Computed values

When Sr3BiO3Cl3 (space group Pnma, orthorhombic) is calculated with r²SCAN+rVV10, the cell volume per atom is 22 Å3/atom.
We ran DFT (r2SCAN) on Li5MnN4 (space group I-42m, tetragonal) and found that its crystallographic density D_x is 2.60 g/cm^3, its energy relative to the most stable decomposition products is 204 meV/atom and its cohesive energy of the solid is 3.43 eV/atom.